First-principles data

crystal & space group & system & functional & remark & result \\
\hline
rhombohedral Pb2SSe(11-20) & R-3m & 6.4 Å film & LAK & doubtful: it includes the strain energy of another functional's geometry & surface energy γ 0.6 J m-2 \\
monoclinic MoSSe & Cm & P on the S site (P_S) (site 4 of 4), 1 in 8 & PBE+D3(BJ) & - & substitution energy 1.6 eV \\
rutile WO2(100) & - & 7.5 Å film & PET-OMAD-S (machine-learned potential) & - & surface energy γ 1.7 J m-2 \\
tetragonal Ti2NbN3 & I4/mmm & - & PBEsol & - & a-axis length 3.024 angstrom; c lattice constant 12.79 angstrom \\
α-MgSO4 & - & neutral antisite Mg on the S sublattice (Mg_S), 36-atom cell & r2SCAN & doubtful: two programs disagree under PBEsol & maximum local spin moment 0.745 μB \\
TiNbMo2 & Imm2 & (010) surface, 6.6 Å film & r2SCAN+rVV10 & - & calculated E_gap 0.0 eV \\
trigonal W2S3Te & P3m1 & Cl on the S site (Cl_S) (site 3 of 3), 1 in 12 & rev-vdW-DF2 & - & a-axis length 3.266 angstrom; c lattice constant 12.79 angstrom; average nearest-neighbor distance at the 3-coordinate dopant site 2.550 angstrom; relative change in mean atomic volume 0.387 % \\
tetragonal Nb2VCN2 & I4/mmm & - & r2SCAN+rVV10 & - & electronic density of states near the Fermi level (within about 0.4 eV) 0.506 states/eV per atom \\
monoclinic KTiZrSnO6 & Cm & - & MACE-MPA-0 (machine-learned potential) & - & average volume per atom 21 Å^3/atom \\
cubic Mg3Cd(111) & Pm-3m & 7.5 Å film & PBE & doubtful: it includes the strain energy of another functional's geometry & surface energy γ 0.5 J m-2 \\
tetragonal Fe2Pt8CoNi5 & I-42m & - & PBE & - & average volume per atom 14 Å^3/atom \\
pyrite CuS2(001) & - & 11.6 Å film & PBE & - & surface energy γ 0.2 J m-2 \\